{"formula": "TS of the protolysis NiCl₂(g) + HBr(g) → NiBrCl(g) + HCl(g)", "case": "triplet path", "xc": "ωB97X-D3(BJ)", "breaking nickel–chlorine bond distance [angstrom]": 2.26, "Ni-Cl Mayer bond order (breaking bond)": 0.67, "breaking hydrogen–bromine bond distance [angstrom]": 1.66, "H-Br Mayer bond order (breaking bond)": 0.51, "Ni···Br separation in the nascent bond [angstrom]": 2.43, "Mayer's bond order for the nascent nickel-bromine bond": 0.62}
{"formula": "amorphous ternary oxide containing gallium and zinc in a mole ratio of 1 to 5", "case": "O atom (bonded to 4 Zn; 3.24 Å from the defect) (the higher in coupling of 2 such) at an O vacancy (charge 0; the missing O was bonded to 4 Zn; nearest metals Zn at 1.5 Å, Zn at 1.5 Å, Zn at 1.9 Å, Zn at 2.4 Å and Zn at 3.4 Å)", "xc": "HSE06 on r2SCAN geometries", "remark": "such values missed their lab check; a learned potential made the glass", "¹⁷O quadrupole coupling constant (C_Q) [MHz]": 1.94}
{"formula": "reaction Rh(acac)(cod)* + O* → Rh(CH3C(O)CHC(CH2)O)(cod)* + OH* on Rh(100)", "case": "acac: acetylacetonate, cod: 1,5-cyclooctadiene", "xc": "harmonic transition-state theory on rev-vdW-DF2", "remark": "this method missed its lab check on barriers; a bond is so stretched that an adsorbate may be little more than its pieces", "log10 of the backward rate constant in site⁻¹ s⁻¹ at 300 °C and unit coverages": 1.9}
{"formula": "α-quartz SiO₂", "sg": "#154", "case": "O vacancy paired with F incorporated on the O sublattice, net spin 1 μB at charge 0 and 0 μB at charge -1, in a metastable form at charge -1", "xc": "DD-r2SCAN", "(0/-) thermodynamic transition level above the valence band edge [eV]": 8.16, "(0/-) thermodynamic transition level below the conduction band edge [eV]": 2.42}
{"formula": "reaction Al(N(CH3)2)3* → Al(N(CH3)2)2* + N(CH3)2* on Al/Ni-terminated NiAl(110) precovered with 2.4 dmap per nm²", "case": "1.64 nm² cell, dmap: 1-dimethylamino-2-propoxide", "xc": "harmonic transition-state theory on rev-vdW-DF2", "remark": "this method missed its lab check on clean surfaces' barriers; the layer has a lower arrangement that the search missed; the surface itself rearranges; the layer rearranges into a higher form than its reference, and a lower one may exist; any barrier to entering the layer is left out; may be too fast, as any rise to the separated fragments isn't counted", "decadic logarithm of the reactive sticking coefficient at 300 °C in the absence of blocking by the layer": -8.3}
{"formula": "wurtzite Al₀.₆₇Sc₀.₃₃N(0001) capacitor with short-circuited Ir(111) electrodes", "case": "8 cation planes thick, ordered alloy with zigzag chains of the rarer cation, fcc Ir strained to fit the film, abrupt single-domain model, polarized from bottom to top, with one N moved from the film's outermost layer into the electrode at the top interface, one per 55 Å², neutral cell, planes counted from the interface that the polarization points away from", "xc": "r2SCAN+rVV10", "remark": "not checked against measurements", "average atoms-in-molecules (AIM) charge per cation in cation layer 7 [e]": 2.22, "average atoms-in-molecules (AIM) charge per cation in cation layer 8 [e]": 2.10}
{"formula": "SiCl₄(ads) → SiCl₃(ads) + Cl(ads) on Si-terminated Mo₃Si(110) at an Cl precoverage of 4.4 nm⁻²", "case": "1.35 nm² cell", "xc": "optB88-vdW//rev-vdW-DF2", "remark": "the same calculation in rev-vdW-DF2 missed its lab check on clean surfaces' barriers; DFT didn't follow the whole path; it binds differently on the clean surface; the clean surface's value is doubtful", "coverage-induced shift of the transition-state energy from its clean-surface value, both relative to the gas phase [eV]": -0.15}
{"formula": "glassy Ga₂O₃", "case": "Ga atom (bonded to 5 O; 2.24 Å from the defect) at an O vacancy (charge +2; the missing O was bonded to 3 Ga; nearest metals Ga at 1.6 Å, Ga at 2.1 Å, Ga at 2.2 Å, Ga at 3.1 Å and Ga at 3.3 Å)", "xc": "r2SCAN meta-GGA", "remark": "such values missed their lab check; a learned potential made the glass; includes a lasting rearrangement of the glass", "nuclear quadrupole coupling constant C_Q of ⁷¹Ga [MHz]": 13.8, "asymmetry parameter η of the electric field gradient tensor": 0.75}
{"formula": "alpha-GaN", "case": "Mg incorporated on the Ga sublattice paired with As incorporated on the N sublattice, charge 0, spin 1/2, about C3v symmetry, nucleus: Ga with 4 N at 1.94 to 1.95 Å, 4.64 Å from the atom with the most spin, mean of 6 alike", "xc": "HSE06 hybrid DFT", "remark": "the isotropic part lacks core polarization", "isotropic hf interaction constant a of ⁶⁹Ga [MHz]": -4.44, "⁶⁹Ga anisotropic hyperfine parameter b (A∥ = a + 2b) [MHz]": 0.81}
{"formula": "gas-phase formation of Pt(CH₃O)₃F₃ and HF from Pt(CH₃O)₂F₄ and CH₃OH by protonolysis", "xc": "r2SCAN-D4//ωB97X-D3(BJ)", "remark": "the same calculation in ωB97M-V missed its lab check on activation energies; strong spin-orbit coupling is left out", "ΔH‡ (298 K, triplet path, vs. separated reactants) [kJ/mol]": 77.4}
{"formula": "reaction intermediate of HF attack, with H₃O⁺, on the Sc-O bond of the Sc₂O₃ model cluster Sc(OH)₂(H₂O)-OSc(OH)₂(H₂O) in water", "case": "3 further explicit waters, etchant at 1 mol/L, its parts already together, a path on which the metal first binds the new group; at this point: with the bond whole and a new group other than water on the metal", "xc": "B3LYP-D4/C-PCM", "angle of the new bond relative to the bond to the leaving group [degrees]": 166}
{"formula": "in-plane Ge diffusion at the Ir(111)/TiN(111) coincidence interface (Ti-terminated TiN)", "case": "matched at 16:13 surface cells, rotated by 13.9°, TiN strained by 0.8% and 0.8%", "xc": "r2SCAN meta-GGA", "remark": "this method missed its lab check; an idealized interface; metastable, as the host can rebuild around the defect", "Ge–V pair migration energy along [-101] (Ir sites) [eV]": 2.34, "Ge–V pair migration energy along [1-21] (Ir sites) [eV]": 2.34}